First-principles data

With PBEsol ΔSCF on r2SCAN+rVV10 geometries, we obtain for a surface O atom (bonded to H and Si, and to Al of the adsorbate; level with the adsorbate-free surface's top heavy atom) beside intact adsorbed Al(OEt)3 on SiO2(101) (α-cristobalite, single SiOH: 4.9 nm⁻²) (adsorbed at an areal density of 0.61/nm²) (remark: its lab check passed, but had no case like this) an O 1s core-level binding energy (CLBE, from the surface's pre-adsorption vacuum level, aligned to one measured peak) of 539.80 eV and an EB(O 1s) − EB(substrate O 1s) of 1.85 eV.
Calculations on a surface O atom (bonded to 2 Hf, and to Al of the adsorbate; 0.7 Å below the adsorbate-free surface's top heavy atom) beside the adsorbed product of the step O-H* + AlMe3 → O-AlMe2* + CH4 on hydroxylated monoclinic HfO2(-111), with 2.3 terminal OH and 2.3 bridging OH per nm² (coverage 0.76 per nm²) with r2SCAN ΔSCF on r2SCAN+rVV10 geometries (remark: its lab check passed, but had no case like this; the product may have lower forms) yield an O 1s core-level binding energy (CLBE, from the surface's pre-adsorption vacuum level, aligned to one measured peak) of 535.17 eV, an EB(O 1s) − EB(substrate O 1s) of -0.03 eV, an initial-state part of BE(O 1s) − BE(substrate O 1s) of -0.50 eV and an O 1s core-level shift from the substrate line (final-state part only) of 0.47 eV.
With HSE06 ΔSCF on r2SCAN+rVV10 geometries, we obtain for an O atom (bonded to C, and to Al of the surface) of intact adsorbed acetic acid on Al2O3 (amorphous, bare surface) (adsorbed at an areal density of 0.90/nm²) (remark: one small patch, and a learned potential made the glass; at best metastable, as a reacted form is lower) an O 1s core-level binding energy (CLBE, from the surface's pre-adsorption vacuum level, aligned to one measured peak) of 539.41 eV and an EB(O 1s) − EB(substrate O 1s) of 2.58 eV.